DFT results

hydroxylated α-Al2O3(0001), with 15.3 bridging OH per nm², band of the antisymmetric C-H stretch of CH3 bonded to O (5 modes per cell) at the reacting site after the step O-H* + Hf(OMe)4 → O-Hf(OMe)3* + MeOH, 1.4 nm² cell; rev-vdW-DF2 (remark: such values missed their lab check in r2SCAN+rVV10; the product may have lower forms); harmonic wavenumber (intensity-weighted mean): 2932 cm-1
Si(001)-(2×1):H surface (termination intact outside the sites involved), band of the umbrella of SiH3 bonded to Si (mixed with the umbrella of SiH3 bonded to Ge; one mode per cell) at the reacting site after the step Si2H6(g) → SiH3* + SiH3* (at the two atoms of one dimer (bare Si and bare Ge)), simulation cell of 2.4 nm²; r2SCAN+rVV10 (remark: the product may have lower forms); harmonic wavenumber: 868 cm-1; harmonic wavenumber with D in place of H: 644 cm-1
(101)-oriented alpha-cristobalite SiO₂ with 4.9 Q3 Si-OH surface sites per nm², gain peak (mostly the symmetric C-H stretch of CH3 bonded to N) in the infrared difference spectrum (after less before, reacting groups only, field normal to the surface, 20 cm-1 line width) of the step O-Hf(C5H5)(NMe2)2* → O-HfH(C5H5)(NMe2)* + MeN=CH2 (earlier: HfCp(NMe2)3 binds at O-H and loses NMe2 as HNMe2), simulation cell of 1.6 nm²; r2SCAN+rVV10 (remark: such values missed their lab check in r2SCAN+rVV10; the product may have lower forms); harmonic wavenumber: 2964 cm-1
Ge(100)-(2×1), with one H on each dimer atom, band of the umbrella of CH3 bonded to N (3 modes per cell) at the reacting site after the step Ge-H* + Hf(NEtMe)4 → Ge-Hf(NEtMe)3* + HNEtMe, 1.3 nm² cell; r2SCAN+rVV10 (remark: the product may have lower forms); harmonic wavenumber (intensity-weighted mean): 1444 cm-1
baddeleyite-type HfO₂, defect pair of interstitial hydrogen and carbon at the oxygen position, charge +1, at a 3-fold site of O, C1 symmetry, local vibrational mode: the 3rd highest of 3, an asymmetric O-C-Hf stretch; PBEsol at r2SCAN's lattice (remark: its lab check passed, but had no case like this; may lie within the host's longitudinal optical band); harmonic wavenumber: 862 cm-1
(0001) surface of β-Si₃N₄ bearing 6.0 NH₂ and 6.0 NH per square nanometer, band of the symmetric N-H stretch of NH2 bonded to Si (one mode per cell) at the reacting site before the step N-MoF5* + N2H4 → N-MoF4(NHNH2)* + HF (earlier: MoF6 binds at N-H and loses F as HF; one surface proton had also moved), simulation cell of 1.5 nm²; rev-vdW-DF2 (remark: such values missed their lab check in r2SCAN+rVV10); harmonic wavenumber: 3402 cm-1
4H-SiC(0001) surface with each topmost Si atom terminated by one OH group, band of the Si-C stretch of CH3 bonded to Si (mixed with the rock of CH3 bonded to Si; 2 modes per cell) at the reacting site after the step O-H* + SiMe3(NMe2) → O-SiMe3* + HNMe2, simulation cell of 1.0 nm²; rev-vdW-DF2 (remark: an idealized termination; the product may have lower forms); harmonic wavenumber (intensity-weighted mean): 658 cm-1
NH₂/NH₃-terminated GaN(0001) (3:1 ratio, all surface Ga atoms capped), band of the wag of NH2 bonded to Ga (mixed with the rock of NH2 bonded to Ga; the highest in wavenumber of 3 such; 6 modes per cell), simulation cell of 1.0 nm²; rev-vdW-DF2 (remark: the slab has an unscreened polarization field); harmonic wavenumber (intensity-weighted mean): 763 cm-1